{"formula": "thermal ALD of Ru on Ru(0001) from Ru(C2H5)Cp(CO)2, then O2", "case": "doses: 10 Pa for 2 s then 100 Pa for 10 s, with 5 s purges", "xc": "a mean-field microkinetic model on RPBE//rev-vdW-DF2 (worse than guessing on published processes)", "remark": "this model missed its lab check; the model has no sink for the precursor's carbon, so any that stays limits growth", "bottom of the ALD process temperature window, scan of 50–400 °C [°C]": 275}
{"formula": "thermal RhSi ALD (first pulse: [RhCl(PF3)2]2, second pulse: SiH3Cl, substrate: Si-terminated RhSi(011), prototype: MnP, axes: b < a < c)", "case": "doses: 10 Pa for 2 s then 100 Pa for 10 s, with 5 s purges", "xc": "a mean-field microkinetic model on rev-vdW-DF2 (worse than guessing on published processes)", "remark": "this model missed its lab check; growth from the precursor alone may be false; some by-products' volatility is assumed; saturation is unsure, as dense layers rebuild the surface; the film may be impure; a dose's limit may be the assumed depth at some temperatures", "bottom of the ALD process temperature window, scan of 50–400 °C [°C]": 325, "high-temperature end of the ALD window for a scan from 50 to 400 °C [°C]": 350}